{"formula": "ordered CdCl1.5Br0.5", "sg": "Pmm2", "xc": "PET-OMat-S+D3(BJ) (machine-learned potential)", "isotropic shear modulus μ (Hill approximation) [GPa]": 8.32, "Young's modulus (Voigt–Reuss–Hill average) [GPa]": 21.93, "Poisson's ratio νH in the Hill approximation": 0.319}
{"formula": "AgRhW2", "sg": "I4/mmm", "xc": "MACE-MPA-0 (machine-learned potential)", "isotropic shear modulus μ (Hill approximation) [GPa]": 68.98, "Young's modulus (Voigt–Reuss–Hill average) [GPa]": 190.6, "elastic constant C11 [GPa]": 334.0, "elastic constant C12 [GPa]": 314.1, "elastic constant C13 [GPa]": 196.2, "elastic constant C33 [GPa]": 345.8}
{"formula": "As4B4GaSb", "sg": "Imm2", "xc": "PET-MAD-S 1.6 (machine-learned potential)", "isotropic shear modulus μ (Hill approximation) [GPa]": 88.94, "Young's modulus (Voigt–Reuss–Hill average) [GPa]": 209.8, "Poisson's ratio νH in the Hill approximation": 0.179, "empirical-model Hv [GPa]": 13.43, "polycrystalline longitudinal elastic wave velocity vl [km/s]": 6.437, "shear sound speed (polycrystalline) [km/s]": 4.023}
{"formula": "AsBeCs", "sg": "P63/mmc", "xc": "PET-MAD-S 1.6 (machine-learned potential)", "isotropic shear modulus μ (Hill approximation) [GPa]": 30.17, "Young's modulus (Voigt–Reuss–Hill average) [GPa]": 71.67, "energy relative to the C2/m phase [meV atom⁻¹]": 94.57, "Poisson's ratio νH in the Hill approximation": 0.188, "polycrystalline longitudinal elastic wave velocity vl [km/s]": 4.138, "shear sound speed (polycrystalline) [km/s]": 2.566}
{"formula": "half-Heusler TiIrSb", "sg": "F-43m", "xc": "r²SCAN", "isotropic shear modulus μ (Hill approximation) [GPa]": 71.74, "Young's modulus (Voigt–Reuss–Hill average) [GPa]": 189.1, "elastic constant C11 [GPa]": 259.3, "elastic constant C12 [GPa]": 129.6, "elastic constant C44 [GPa]": 76.73, "max. Γ phonon freq. (computed cell) [cm^-1]": 285.4}
{"formula": "AgAlCl4", "sg": "I-4", "xc": "SG4", "isotropic shear modulus μ (Hill approximation) [GPa]": 2.21, "Young's modulus (Voigt–Reuss–Hill average) [GPa]": 5.35, "elastic constant C11 [GPa]": 5.59, "elastic constant C12 [GPa]": 0.05, "elastic constant C13 [GPa]": 3.04}
{"formula": "NbO4Y", "sg": "Cmmm", "xc": "SevenNet-l3i5+D3(BJ) (machine-learned potential)", "isotropic shear modulus μ (Hill approximation) [GPa]": 66.27, "Young's modulus (Voigt–Reuss–Hill average) [GPa]": 176.4, "Poisson's ratio νH in the Hill approximation": 0.331, "polycrystalline longitudinal elastic wave velocity vl [km/s]": 7.230, "shear sound speed (polycrystalline) [km/s]": 3.635, "ΘD (elastic) [K]": 508.9}
{"formula": "CoNi3", "sg": "R-3m", "xc": "EAM (force field)", "isotropic shear modulus μ (Hill approximation) [GPa]": 31.74, "Young's modulus (Voigt–Reuss–Hill average) [GPa]": 90.00, "elastic constant C11 [GPa]": 262.5, "elastic constant C12 [GPa]": 162.0, "elastic constant C13 [GPa]": 104.1, "elastic constant C33 [GPa]": 385.5}
{"formula": "BaSe3", "sg": "Cmcm", "xc": "PET-OMat-S+D3(BJ) (machine-learned potential)", "isotropic shear modulus μ (Hill approximation) [GPa]": 7.51, "Young's modulus (Voigt–Reuss–Hill average) [GPa]": 20.19, "energy relative to the P-421m phase [meV atom⁻¹]": 91.36, "Poisson's ratio νH in the Hill approximation": 0.343, "polycrystalline longitudinal elastic wave velocity vl [km/s]": 2.588, "shear sound speed (polycrystalline) [km/s]": 1.264}
{"formula": "Cd2ClI5Mn", "sg": "Cm", "xc": "rVV10", "isotropic shear modulus μ (Hill approximation) [GPa]": 8.68, "Young's modulus (Voigt–Reuss–Hill average) [GPa]": 22.78, "max. Γ phonon freq. (computed cell) [cm^-1]": 190.7, "maximum spin magnetic moment on a single atom [Bohr magnetons]": 4.387, "energy relative to the composition-weighted average of Cd2MnI6 and Cd2MnCl6 in their P-31m forms [meV atom⁻¹]": 10.04, "Poisson's ratio νH in the Hill approximation": 0.312}
{"formula": "AgF6K", "sg": "R-3m", "xc": "PET-MAD-S 1.6+D3(BJ) (machine-learned potential)", "isotropic shear modulus μ (Hill approximation) [GPa]": 15.68, "Young's modulus (Voigt–Reuss–Hill average) [GPa]": 39.25, "elastic constant C11 [GPa]": 47.61, "elastic constant C12 [GPa]": 19.61, "elastic constant C13 [GPa]": 11.59, "elastic constant C33 [GPa]": 56.44}
{"formula": "In3Al2GaSb6", "sg": "C2/m", "xc": "PET-OMat-S (machine-learned potential)", "isotropic shear modulus μ (Hill approximation) [GPa]": 10.57, "Young's modulus (Voigt–Reuss–Hill average) [GPa]": 29.58, "Poisson's ratio νH in the Hill approximation": 0.400, "polycrystalline longitudinal elastic wave velocity vl [km/s]": 3.181, "shear sound speed (polycrystalline) [km/s]": 1.301, "ΘD (elastic) [K]": 146.9}
{"formula": "MgPd6Ta", "sg": "P4/mmm", "xc": "PET-OMAD-S (machine-learned potential)", "isotropic shear modulus μ (Hill approximation) [GPa]": 78.69, "Young's modulus (Voigt–Reuss–Hill average) [GPa]": 204.9, "elastic constant C11 [GPa]": 252.9, "elastic constant C12 [GPa]": 137.1, "elastic constant C13 [GPa]": 136.3, "elastic constant C33 [GPa]": 229.9}
{"formula": "Mo3Ag", "sg": "P2/m", "xc": "PET-OMat-S (machine-learned potential)", "isotropic shear modulus μ (Hill approximation) [GPa]": 55.10, "Young's modulus (Voigt–Reuss–Hill average) [GPa]": 150.0, "Poisson's ratio νH in the Hill approximation": 0.362, "polycrystalline longitudinal elastic wave velocity vl [km/s]": 5.006, "shear sound speed (polycrystalline) [km/s]": 2.331, "ΘD (elastic) [K]": 308.9}
{"formula": "AuCu2Mg3", "sg": "P-3m1", "xc": "PET-OMat-S (machine-learned potential)", "isotropic shear modulus μ (Hill approximation) [GPa]": 30.99, "Young's modulus (Voigt–Reuss–Hill average) [GPa]": 81.04, "elastic constant C11 [GPa]": 130.3, "elastic constant C12 [GPa]": 48.02, "elastic constant C13 [GPa]": 33.21, "elastic constant C33 [GPa]": 142.2}
{"formula": "BrH6IS2", "sg": "R3m", "xc": "PET-OMAD-S+D3(BJ) (machine-learned potential)", "isotropic shear modulus μ (Hill approximation) [GPa]": 8.30, "Young's modulus (Voigt–Reuss–Hill average) [GPa]": 21.37, "elastic constant C11 [GPa]": 41.52, "elastic constant C12 [GPa]": 14.34, "elastic constant C13 [GPa]": 12.09, "elastic constant C33 [GPa]": 14.29}